{"compound": "4H-SiC", "space_group": "P63mc", "system": "P on C's site next to a vacancy of Si, on the hexagonal site of C and the quasi-cubic site of Si, net spin 1 μB at charge -2 and 0 μB at charge -3, in a metastable form at charge -3", "method": "HSE", "remark": "the same atoms are lower as another defect; such values missed their lab check", "relaxation energy in charge state -2, from the equilibrium geometry of charge state -3 [eV]": 0.32, "Huang–Rhys factor for lattice relaxation after the charge-state change -3 → -2, evaluated in charge state -2": 6.7, "effective phonon frequency ħΩ for charge state -2 in the -2/-3 configuration coordinate diagram [meV]": 38, "relaxation energy in charge state -3, from the equilibrium geometry of charge state -2 [eV]": 0.35, "Huang–Rhys factor for lattice relaxation after the charge-state change -2 → -3, evaluated in charge state -3": 6.9, "effective phonon frequency ħΩ for charge state -3 in the -2/-3 configuration coordinate diagram [meV]": 42}
{"compound": "beta-Si3N4", "system": "Si vacancy (VSi), total magnetic moment 1 μB for q = -1 and 0 μB for q = -2", "method": "HSE", "remark": "such values missed their lab check", "relaxation energy in charge state -1, from the equilibrium geometry of charge state -2 [eV]": 0.75, "Huang–Rhys factor for lattice relaxation after the charge-state change -2 → -1, evaluated in charge state -1": 12, "effective phonon frequency ħΩ for charge state -1 in the -1/-2 configuration coordinate diagram [meV]": 54, "relaxation energy in charge state -2, from the equilibrium geometry of charge state -1 [eV]": 1.02, "Huang–Rhys factor for lattice relaxation after the charge-state change -1 → -2, evaluated in charge state -2": 16, "effective phonon frequency ħΩ for charge state -2 in the -1/-2 configuration coordinate diagram [meV]": 55}
{"compound": "GaN (gallium nitride)", "system": "Pt in an interstitial position (Pt_i), total magnetic moment 1 μB for q = +1 and 0 μB for q = 0", "method": "DD-r2SCAN", "remark": "such values missed their lab check", "relaxation energy in charge state +1, from the equilibrium geometry of charge state 0 [eV]": 0.59, "Huang–Rhys factor for lattice relaxation after the charge-state change 0 → +1, evaluated in charge state +1": 26, "effective phonon frequency ħΩ for charge state +1 in the +1/0 configuration coordinate diagram [meV]": 18, "relaxation energy in charge state 0, from the equilibrium geometry of charge state +1 [eV]": 0.82, "Huang–Rhys factor for lattice relaxation after the charge-state change +1 → 0, evaluated in charge state 0": 27, "effective phonon frequency ħΩ for charge state 0 in the +1/0 configuration coordinate diagram [meV]": 26}
{"compound": "α-quartz SiO2", "system": "Cd at the Si position (CdSi), total magnetic moment 0 μB for q = 0 and 1 μB for q = -1", "method": "HISS", "remark": "it has rearranged away from the named sites; a lower electronic state was found; such values missed their lab check", "relaxation energy in charge state 0, from the equilibrium geometry of charge state -1 [eV]": 3.77, "relaxation energy in charge state -1, from the equilibrium geometry of charge state 0 [eV]": 5.35}